DFT results

With r2SCAN, we obtain for the (110) surface of DyNi4In6 (I-42m) an E_ads(H) from r2SCAN of -0.79 eV, an energy of adsorption of OH (r²SCAN meta-GGA) of -1.26 eV and an atomic hydrogen adsorption energy minus OH adsorption energy from the r²SCAN meta-GGA of 0.47 eV.
Calculations on a (010) slab of In3 Pd2 Y3 (Cmcm) (slab: large) with r2SCAN yield an E_ads(H) from r2SCAN of -0.566 eV, an energy of adsorption of CO (r²SCAN meta-GGA) of -1.76 eV and an atomic hydrogen adsorption energy minus CO adsorption energy from the r²SCAN meta-GGA of 1.19 eV.
With r2SCAN, we obtain for the (20-1) surface of Y3FeGe3 (C2/m) an E_ads(H) from r2SCAN of -0.52 eV, an E_ads(N) from r2SCAN of -0.70 eV and an E_ads(H) − E_ads(N) (r2SCAN) of 0.18 eV.
Calculations on a (113) slab of Al1 Si3 Ti2 (Amm2) (slab: large) with r2SCAN yield an E_ads(H) from r2SCAN of -0.44 eV.
Calculations on a (201) slab of B2 Mn3 (P4/mbm) with r2SCAN yield an E_ads(H) from r2SCAN of -0.69 eV, an E_ads(N) from r2SCAN of -1.21 eV and an E_ads(H) − E_ads(N) (r2SCAN) of 0.513 eV.
With r2SCAN, we obtain for a (001) slab of Cu3 O6 Pd1 (P2/m) (slab: large) an E_ads(H) from r2SCAN of -2.14 eV.
With r2SCAN, we obtain for a (111) slab of Cd1 Ni1 (Fd-3m) an E_ads(H) from r2SCAN of -0.38 eV, an energy of adsorption of CO (r²SCAN meta-GGA) of -2.145 eV and an atomic hydrogen adsorption energy minus CO adsorption energy from the r²SCAN meta-GGA of 1.77 eV.
With r2SCAN, we obtain for the (20-1) surface of Cr2VTe4 (C2/m) an E_ads(H) from r2SCAN of 0.60 eV, an energy of adsorption of OH (r²SCAN meta-GGA) of 0.116 eV and an atomic hydrogen adsorption energy minus OH adsorption energy from the r²SCAN meta-GGA of 0.48 eV.
Calculations on a (121) slab of Al1 Ti2 Zn2 (P4/m) (slab: large) with r2SCAN yield an E_ads(H) from r2SCAN of -1.07 eV, an energy of adsorption of OH (r²SCAN meta-GGA) of -2.37 eV and an atomic hydrogen adsorption energy minus OH adsorption energy from the r²SCAN meta-GGA of 1.30 eV.
With r2SCAN, we obtain for Cu16 Mg6 Si7 (Fm-3m) (remark: −0.60 eV on another face) an E_ads(H) from r2SCAN of -0.36 eV.
With r2SCAN, we obtain for a (102) slab of stannite Cu2HgSnSe4 (slab: large) an E_ads(H) from r2SCAN of -0.262 eV.
Calculations on a (010) slab of Co1 Fe5 (Cmmm) with r2SCAN yield an E_ads(H) from r2SCAN of -0.79 eV, an E_ads(N) from r2SCAN of -1.23 eV and an E_ads(H) − E_ads(N) (r2SCAN) of 0.43 eV.
With r2SCAN, we obtain for a (10-11) slab of AgMo6Se8 Chevrel phase an E_ads(H) from r2SCAN of 0.14 eV, an energy of adsorption of OH (r²SCAN meta-GGA) of 0.02 eV and an atomic hydrogen adsorption energy minus OH adsorption energy from the r²SCAN meta-GGA of 0.12 eV.
Calculations on a (10-10) slab of Al3 C1 Ta5 (P63/mcm) with r2SCAN yield an E_ads(H) from r2SCAN of -0.902 eV.
Calculations on a (11-20) slab of Chevrel phase ErMo6S8 with r2SCAN yield an E_ads(H) from r2SCAN of 0.01 eV, an energy of adsorption of OH (r²SCAN meta-GGA) of -1.029 eV and an atomic hydrogen adsorption energy minus OH adsorption energy from the r²SCAN meta-GGA of 1.04 eV.
Calculations on Ga3 Hf3 Nb2 (P63/mcm) with r2SCAN (remark: −1.58 eV and −1.28 eV on other faces) yield an E_ads(H) from r2SCAN of -1.30 eV.